Computed values

- monoclinic ZrO2 (space group P21/c), C on O's site next to Y on Zr's site, charge 0, spin 1/2, on the O site with 3 Zr at a mean 2.09 Å, about C1 symmetry, nucleus: Zr with 7 O at 2.07 to 2.26 Å, 3.12 Å from the atom with the most spin: HSE06 (remark: the isotropic part lacks core polarization) ⁹¹Zr dipolar hyperfine term T (A∥ = a_iso + 2T) -1.00 MHz